Computed values

| compound | symmetry | case | theory | result |
|---|---|---|---|---|
| tetragonal Pt-Cu compound PtCu$_3$ | I4/mmm | (100) facet, d$_{slab}$ = 7.4 Å | r2SCAN | mean distance to the nearest neighbour 2.547 Å; distance between the film's outermost nuclei 5.508 Å; shortest distance between two atoms 2.544 Å |
| tetragonal silver bismuth fluoride (AgBiF$_4$) | P4/mmm | (101) facet, d$_{slab}$ = 9.8 Å | HSE06 | mean distance to the nearest neighbour 2.346 Å; distance between the film's outermost nuclei 8.322 Å; shortest distance between two atoms 2.208 Å |
| orthorhombic ordered AlAs$_{0.5}$Sb$_{0.5}$ | Pmc2$_1$ | (010) facet, d$_{slab}$ = 21.7 Å | HSE06 | mean distance to the nearest neighbour 2.517 Å; distance between the film's outermost nuclei 19.81 Å; shortest distance between two atoms 2.469 Å |
| tetragonal Cr-Ru-Zn compound CrRu$_2$Zn | P4/mmm | (110) facet, d$_{slab}$ = 6.1 Å | r2SCAN | mean distance to the nearest neighbour 2.454 Å; distance between the film's outermost nuclei 4.705 Å; shortest distance between two atoms 2.357 Å |
| orthorhombic Hf-Pd-Au compound Hf$_2$Pd$_2$Au | Cmcm | (110) facet, d$_{slab}$ = 9.3 Å | r2SCAN | mean distance to the nearest neighbour 2.669 Å; distance between the film's outermost nuclei 8.321 Å; shortest distance between two atoms 2.554 Å |
| W2RuNi2Si4 | P3m1 | (11-20) surface, 3.9 Å film | r2SCAN | mean distance to the nearest neighbour 2.314 Å; distance between the film's outermost nuclei 2.247 Å; shortest distance between two atoms 2.208 Å |
| Ti-Ir-Al compound TiIrAl$_2$ | - | (100)-oriented film, ~8 Å thick, outermost Al replaced by Pt | PBEsol | mean distance to the nearest neighbour 2.514 Å; height between the outermost atoms 6.067 Å; distance from a replaced site to the nearest atom of the rest of the film 2.507 Å |
| monoclinic Sr$_2$Bi$_2$O$_2$S$_3$ | C2/m | (010) facet, d$_{slab}$ = 4.0 Å | HSE06 | mean distance to the nearest neighbour 2.275 Å; distance between the film's outermost nuclei 2.629 Å; shortest distance between two atoms 2.062 Å |
| β-Ca$_3$N$_2$ | - | (10$\bar{1}$0) facet, d$_{slab}$ = 3.5 Å | r2SCAN | mean distance to the nearest neighbour 2.273 Å; distance between the film's outermost nuclei 2.505 Å; shortest distance between two atoms 2.261 Å |
| BaLa2O2 | I4/mmm | (100) surface, 8.3 Å film | r2SCAN | mean distance to the nearest neighbour 2.617 Å; distance between the film's outermost nuclei 7.294 Å; shortest distance between two atoms 2.281 Å |
| monoclinic titanium oxide (Ti$_5$O$_2$) | C2/c | (001) facet, d$_{slab}$ = 10.7 Å | r2SCAN | mean distance to the nearest neighbour 2.043 Å; distance between the film's outermost nuclei 9.303 Å; shortest distance between two atoms 1.960 Å |
| MgSc2Hf | P4/mmm | (110) surface, 11.3 Å film | r2SCAN | mean distance to the nearest neighbour 3.070 Å; distance between the film's outermost nuclei 9.141 Å; shortest distance between two atoms 2.937 Å |
| BaPt2Al2 | P4/nmm | (100) surface, 6.6 Å film | r2SCAN | mean distance to the nearest neighbour 2.653 Å; distance between the film's outermost nuclei 4.879 Å; shortest distance between two atoms 2.462 Å |
| orthorhombic beryllium mercury sulfide (BeHgS$_2$) | Pmn2$_1$ | (100) facet, d$_{slab}$ = 7.4 Å | HSE06 | mean distance to the nearest neighbour 2.163 Å; distance between the film's outermost nuclei 6.258 Å; shortest distance between two atoms 2.028 Å |
| monoclinic magnesium beryllium selenide (MgBeSe$_2$) | Cm | (010) facet, d$_{slab}$ = 3.8 Å | HSE06 | mean distance to the nearest neighbour 2.226 Å; distance between the film's outermost nuclei 2.807 Å; shortest distance between two atoms 2.118 Å |
| cubic magnesium silver phosphide (MgAgP) | F$\bar{4}$3m | (110) facet, d$_{slab}$ = 4.3 Å | HSE06 | mean distance to the nearest neighbour 2.563 Å; distance between the film's outermost nuclei 2.140 Å; shortest distance between two atoms 2.549 Å |